Computed values

DFT-HSE06 predicts that CdPd7 (Fm-3m, cubic) has a formation energy from the elements of -0.20 eV per atom.
DFT-r2SCAN predicts that GaAlIn4P4Sb2 (P1, triclinic) has a formation energy from the elements of -0.34 eV per atom.
DFT-PBEsol gives CaLaNi2Si4 (Amm2) a formation energy from the elements of -0.76 eV per atom.
DFT-HSE06 predicts that AgPd (I41/amd) (remark: doubtful: it includes the strain energy of another functional's geometry) has a formation energy from the elements of -0.13 eV per atom.
LAK predicts that Cs2Li4Br3Cl3 (I222) has a formation energy from the elements of -2.08 eV per atom.
DFT (LDA) gives ZnCuCdAu (F-43m, cubic) a formation energy from the elements of -0.09 eV per atom.
DFT-PBEsol predicts that Ga2InCd3Sb3S3 (Cm, monoclinic) has a formation energy from the elements of -0.35 eV per atom.
DFT-HSE06 gives Nb2TiCN2 (I4/mmm, tetragonal) (remark: doubtful: it includes the strain energy of another functional's geometry) a formation energy from the elements of -1.17 eV per atom.
DFT-HSE06 predicts that Al6Rh4ReMn (I4/mmm, tetragonal) has a formation energy from the elements of -0.97 eV per atom.
MACE-MPA-0 (machine-learned potential) predicts that V3Si5Ge (C2, monoclinic) has a formation energy from the elements of -0.42 eV per atom.
DFT-r2SCAN predicts that Al3CdY3Ge2 (P-62m, hexagonal) has a formation energy from the elements of -0.61 eV per atom.
mBEEF predicts that In2BiRbCl6 (R3, rhombohedral) (remark: doubtful: it includes the strain energy of another functional's geometry) has a formation energy from the elements of -1.28 eV per atom.
PET-OMat-S (machine-learned potential) predicts that AlZnAu2La (I-4m2, tetragonal) has a formation energy from the elements of -0.67 eV per atom.
SOGGA predicts that dialuminum trisulfide (Cc, monoclinic) has a formation energy from the elements of -0.99 eV per atom. When Al2S3 (P61) is measured, the formation enthalpy is -724 kJ/mol (single crystal, 298 K).
DFT-r2SCAN predicts that CdZn4S3Se2 (I4mm, tetragonal) has a formation energy from the elements of -0.64 eV per atom.
rSCAN predicts that Sn4Se2STe (Cmmm, orthorhombic) (remark: doubtful: it includes the strain energy of another functional's geometry) has a formation energy from the elements of -0.36 eV per atom.
DFT-r2SCAN predicts that Al2Pt3Mo (P4/mmm, tetragonal) has a formation energy from the elements of -0.75 eV per atom.
DFT-HSE06 predicts that PtIr (P4/nmm, tetragonal) has a formation energy from the elements of 0.01 eV per atom.
DFT-r2SCAN predicts that ZnPt4Ge2 (P4/mmm, tetragonal) has a formation energy from the elements of -0.34 eV per atom.
DFT-PBEsol gives Al2ZnAuY (I4mm, tetragonal) a formation energy from the elements of -0.60 eV per atom.
r²SCAN+D3(BJ)-ATM+SOC gives Hf2TaNbGe2 (Immm) a formation energy from the elements of -0.68 eV per atom.
DFT (LDA) gives BiTeS (C2/m, monoclinic) a formation energy from the elements of -0.27 eV per atom.
DFT-PBEsol predicts that MgHg3S2Te2 (R3m) has a formation energy from the elements of -0.42 eV per atom.
DFT (LDA) predicts that Sc2S (P4/nmm) has a formation energy from the elements of -1.40 eV per atom.
PET-OMAD-S (machine-learned potential) predicts that In6N3PAs2 (P31m, trigonal) has a formation energy from the elements of 0.10 eV per atom.
r²SCAN+SOC gives stannite CdAg2GeSe4 (remark: doubtful: it includes the strain energy of another functional's geometry) a formation energy from the elements of -0.37 eV per atom.
SCAN+rVV10 predicts that Cd2HgSTe2 (Cm, monoclinic) has a formation energy from the elements of -0.41 eV per atom.
DFT-r2SCAN gives InCuSr2O3Se (P4/nmm, tetragonal) a formation energy from the elements of -2.04 eV per atom.
DFT-PBEsol gives sodium indate (I-42d, tetragonal) (remark: doubtful: it relaxed to a cell whose proportions differ from the given one's by over 8%) a formation energy from the elements of -1.54 eV per atom.
SOGGA predicts that TiZrCl4F2 (I4/mmm, tetragonal) (remark: doubtful: it includes the strain energy of another functional's geometry) has a formation energy from the elements of -2.18 eV per atom.
rVV10 gives germanium(II) telluride (R-3m, rhombohedral) a formation energy from the elements of -0.10 eV per atom. In experiments on GeTe (R3m), the formation enthalpy is -32.64 kJ/mol (298 K).
DFT-HSE06 predicts that AgY4La (P4/mmm, tetragonal) has a formation energy from the elements of -0.07 eV per atom.